DFT results

SbSeCl, ultrathin sheet by MS1 (remark: doubtful) -> E_vac − E_CBM 4.43 eV
GaBiO4 (010) surface (Cmmm), 10.1-Å-thick slab by PBEsol+D3(BJ) -> E_vac − E_CBM 7.40 eV
FeBi2HfO6 (010) surface (P2_1/c), 6.0-Å-thick slab by DFT-r2SCAN -> E_vac − E_CBM 3.48 eV
BiGaO3 (001) surface (P2_1/c), 7.5-Å-thick slab by DFT-r2SCAN -> E_vac − E_CBM 2.43 eV
Sr2P2O7 (110) surface (C2/m), 5.7-Å-thick slab by vdW-DF-C09 -> E_vac − E_CBM 1.06 eV
Sr2SiF8 (001) surface (C2/m), 8.7-Å-thick slab by vdW-DF3-opt2 -> E_vac − E_CBM 1.38 eV
InGa2AlO6 (C2/c), (001) surface, 7.8 Å film by r²SCAN+rVV10 -> E_vac − E_CBM 4.69 eV
GaAl2BP4 (P3m1), (11-20) surface, 3.7 Å film by HSE03 -> E_vac − E_CBM 3.75 eV
PbCdSn2Te4 (010) surface (C2/m), 11.1-Å-thick slab by r²SCAN+rVV10 -> E_vac − E_CBM 4.13 eV
CsAuF6 (11-20) surface (R-3m), 16.1-Å-thick slab by DFT-r2SCAN -> E_vac − E_CBM 6.36 eV
InAlS3 (C2/m), ultrathin sheet, thickness of 2 layers by HSE06+D3 -> E_vac − E_CBM 4.91 eV
BaCuCoF6 (100) surface (C2), 5.6-Å-thick slab by HISS -> E_vac − E_CBM 3.73 eV
In3Ga2P2Sb3 (11-20) surface (R3m), 6.5-Å-thick slab by r²SCAN+D4 -> E_vac − E_CBM 4.51 eV
Sc2InN3 (100) surface (Pmmn), 9.6-Å-thick slab by DFT (LDA) -> E_vac − E_CBM 4.06 eV
BaSr3Sb2O (I4mm), (100) surface, 5.0 Å film by DFT-r2SCAN -> E_vac − E_CBM 1.44 eV
RbKS (001) surface (Pnma), 9.4-Å-thick slab by r²SCAN+D4+SOC -> E_vac − E_CBM 0.79 eV